## Ba₂BrGaO₃ (P4/nmm), constrained to the Ba₂InO₃Br lattice
hybrid DFT (HSE06) results
effective mass of electrons: 0.34 m0

## monoclinic benzene (C₆H₆) (P2₁/c)
rVV10 results
effective mass of electrons: 1.41 m0

## indium scandium nitride InScN₂ (P-3m1), constrained to the GaScN₂ lattice
hybrid DFT (HSE06) results
effective mass of electrons: 0.27 m0

## As₂Ca₄CdMgP₂ (Cm)
DFT (PBEsol) results
effective mass of electrons: 0.36 m0

## magnesium lead zinc selenide MgPbZnSe₃ (P6₃mc), at a pressure of 6 GPa
AM05 results
effective mass of electrons: 0.51 m0

## C₁₆H₂₂O₈ (P-1), at a pressure of 3 GPa
rVV10 results
remark: doubtful
effective mass of electrons: 6.40 m0

## Ba-Mg-Bi compound Ba₂MgBi₂ (Cmc2₁), -2.4% strain along [010], no Poisson relaxation
DFT (PBEsol) results
effective mass of electrons: 0.10 m0

## SSe₂ (P1), -1.2% (001) biaxial strain
r2SCAN+D3(BJ) results
effective mass of electrons: 0.37 m0